Calculated properties

According to harmonic transition-state theory on r2SCAN+rVV10//rev-vdW-DF2, the reaction Rh(cyclo[CH2CH2CHCHCH2CHCHCH])(acac)* → Rh(acac)* + cyclo[CH2CH2CHCHCH2CHCHCH]* on Rh(100) (acac: acetylacetonate) (remark: the same calculation in rev-vdW-DF2 missed its lab check on barriers; only an estimate, as no saddle converged) has a log10 of the forward rate constant in s⁻¹ at 200 °C of 0.4, a log10 of the forward rate constant in s⁻¹ at 300 °C of 2.8, a log10 of the forward rate constant in s⁻¹ at 400 °C of 4.4 and a 300 °C reverse rate constant per site at unit coverages, log10(k/s⁻¹) of -0.7.

At the r2SCAN+rVV10 level, the band of the Si-O stretch of OH bonded to Si (the 2nd highest in wavenumber of 3 such; one mode per cell) at the reacting site after the step (O)2Hf(NEtMe)2* + H2O → (O)2Hf(NEtMe)(OH)* + HNEtMe (earlier: Hf(NEtMe)4 binds at O-H and loses NEtMe as HNEtMe, then the grafted group loses NEtMe as HNEtMe to another O-H) on amorphous SiO2 with 4.1 OH per nm² (1.5 nm² cell) (remark: such values missed their lab check in r2SCAN+rVV10; one small patch, and a learned potential made the glass; the product may have lower forms) shows a ν̃_harm of 1016 1/cm.

According to DFT-r2SCAN, an O atom (bonded to 2 In and 2 Zn; 3.33 Å from the defect) at interstitial H (charge -1; as H on metal; nearest metals Zn at 1.6 Å, In at 1.9 Å, In at 2.3 Å, Zn at 3.0 Å and Zn at 3.5 Å) in amorphous In-Ga-Zn oxide (In:Ga:Zn = 3:1:1) (remark: such values missed their lab check; a learned potential made the glass; usually not the lowest form at this charge; the sign means little, as η is near 1) has a ¹⁷O quadrupole coupling C_Q (eQV_zz/h) of 1.89 MHz and an asymmetry parameter η of the electric field gradient tensor of 0.96.

At the HSE06+D3(BJ)//r2SCAN+rVV10 level, an adsorbed Zn monomer on Ge(100)-(2×1) with one H at each end of every surface dimer (remark: the same calculation in r2SCAN+rVV10 missed its lab check on metal adatoms) shows an energy change on adsorbing an isolated atom on the surface (negative if bound) of -0.524 eV.

At the DFT-r2SCAN level, an O atom (bonded to 3 In and 1 Ga at 1.96 to 2.28 Å) in amorphous In-Ga-O with In:Ga = 3:1 (no defects, quench #5) (remark: such values missed their lab check; a learned potential made the glass) shows a ¹⁷O quadrupole coupling C_Q (eQV_zz/h) of -2.71 MHz and an asymmetry parameter η of the electric field gradient tensor of 0.19.

According to DFT (LDA), a periodic anatase TiO2/ZrO2 (001) heterostructure (cation planes per layer: 2 and 1 alternating, stress: 0, space group: C2/c, axes: ideal anatase cell, a ≤ b) (remark: the same calculation in PBEsol on the r2SCAN+rVV10 structure missed its lab check; one mode may be slightly unstable) has an a-axis high-frequency permittivity ε_∞ of 5.89, an ε_∞ along b of 5.89 and a high-frequency dielectric constant along c of 5.37.

According to DFT-HSE06, a Si dangling bond (backed by three Si, a centre of the Pb family) near the interface of (110)-oriented Si with a HfO2/SiO2 stack on top (0.9 Å into the Si from interface 1, the upper (110) face of Si against SiO2, total charge 0, reaction: Si• + H2 → Si-H + H) (remark: one path at one site in one model; this method missed its lab check) has an E(separated products) − E(separated reactants) of 1.53 eV.

According to r2SCAN+rVV10, a freestanding rutile-type SnO2 (P42/mnm) nanosheet with (110) faces and a thickness of 2 cation layers (clean slab) (remark: not checked against measurements) has an average Bader charge on the cations of cation plane 1, counting inwards from the surface (mean of the two sides) of 2.52 e.

According to PBEsol on HSE06 geometries, a nearest-neighbor Si_Al–Mg_Al pair in aluminum nitride (AlN) (charge +1, spin 1/2, about C1 symmetry, nucleus: N with 4 Al at 1.89 to 1.90 Å, 2.91 Å from the atom with the most spin) has an isotropic part of the nitrogen-14 hyperfine tensor of 1.45 MHz, a nitrogen-14 anisotropic hyperfine parameter (A∥ − a)/2 of 3.12 MHz, a ¹⁴N nuclear quadrupole coupling constant of 0.38 MHz and a Voronoi spin population of the atom of 0.060 electrons.

According to DFT-HSE06, a nearest-neighbor Sn_Ga–Fe_Ga pair in β-gallium oxide (C2/m) (charge +1, spin 5/2, on the Ga site with 6 O at a mean 2.00 Å and the Ga site with 6 O at a mean 2.00 Å, about C1 symmetry, nucleus: Fe with 6 O at 1.93 to 2.18 Å, part of the defect and with the most spin) has a Voronoi spin population of the atom of 4.303 electrons, an atomic s spin population ρ_s (PAW sphere) of 0.013 electrons, a l = 1 component of the spin population in the atom's PAW sphere of 0.024 electrons and a d-orbital spin population in the atom's PAW sphere of 4.226 electrons.

According to rev-vdW-DF2, gaseous Ru(C6H8)(C6H6) (C6H8 has SMILES C1=CCCC=C1) (from the solid, SG P212121, 4 formula units in the primitive cell) has a lowest harmonic vibrational frequency of 14 1/cm.

At the LAK on r2SCAN geometries level, an O atom (bonded to 3 In and 1 Zn; 2.60 Å from the defect) at interstitial H (charge -1; as H on metal; nearest metals In at 1.7 Å, In at 1.8 Å, In at 2.7 Å, Zn at 3.4 Å and Zn at 3.6 Å) in amorphous In-Zn-O with In:Zn = 5:1 (remark: such values missed their lab check; a learned potential made the glass; usually not the lowest form at this charge; the sign means little, as η is near 1) shows a ¹⁷O quadrupole coupling C_Q (eQV_zz/h) of -1.61 MHz.

According to DFT-HSE06, oxygen-vacancy–nitrogen complex near the interface of an amorphous ZrO2 film on amorphous SiO2 (in the amorphous ZrO2, 1.2 Å away from interface 1) (remark: one site in one model; the defect moves or rebonds away from this site) has a total spin moment in charge state +3 of 0.00 μ_B, a d(N–O), shortest bond of the N atom, q = +3 of 1.388 Å and an IAO charge of the N atom, charge state +3 of -0.14 e.

At the RPBE level, disilicon dinitride oxide (Si2N2O) (Cmc21) (sinoite, axes with c < b < a, shearing (001) in [110], with the rest of the stress tensor relaxed) (remark: not checked against measurements) shows a critical engineering shear strain at the stress peak of 29.5 %.

At the DFT-PBEsol level, the band of the antisymmetric Si-C stretch of CH3 bonded to Si (mixed with the rock of CH3 bonded to Si; one mode per cell) at the reacting site after the step SiMe3* → SiMe2* + Me* (earlier: SiMe3(NMe2) dissociates at its bond to NMe2) on bare Ir(111) (1.0 nm² cell) (remark: the product may have lower forms) shows an average length of the stretching bonds of 1.888 Å.

At the r2SCAN ΔSCF on r2SCAN+rVV10 geometries level, an N atom (bonded to 2 C and Si) of intact adsorbed SiH3(NiPr2) on hydroxylated monoclinic ZrO2(-111) surface (4.5 bridging OH/nm²) (adsorbed at a surface density of 0.75 × 10¹⁴ per cm²) (remark: not checked against measurements; a bond of the surface opens) shows a N 1s core-level shift (CLS) referenced to N coordinated by 2 C and Si in gas-phase SiH3(NiPr2) of -1.69 eV, an initial-state effect on the N 1s BE shift relative to the N atom bonded to 2 C and Si in SiH3(NiPr2) vapor of -0.45 eV and a final-state effect on the nitrogen 1s binding-energy shift relative to nitrogen bonded to 2 C and Si in gas-phase SiH3(NiPr2) of -1.24 eV.